Computed values

Calculations on the ligand transfer F* + TiCl4 → Cl* + TiFCl3, which hands Cl to a top Ga atom (originally bonded to 3 N and 3 F) on GaN(0001), with three F for every four top Ga atoms (1.40 nm² cell) with r2SCAN+rVV10 (remark: other bonds change too; the polar slab has an unscreened field) yield a new Cl–Ga bond length in the product of 2.59 angstrom.